Calculated properties

Calculations on the vacancy-carbon pair (V_N–C_B) in h-boron nitride (space group P6₃/mmc) (at the measured lattice, charge -1, spin 1/2, about C1 symmetry, nucleus: B with 2 N at 1.44 to 1.54 Å and 1 C at 1.71 Å, 1.71 Å from the atom with the most spin) with HSE06 (remark: this charge is never the stable one; in a test radical the isotropic part was over 25% off the all-electron value) yield an a_iso(¹¹B) of -25.2 MHz and a ¹¹B anisotropic hyperfine constant b (A∥ = a + 2b) of 2.07 MHz.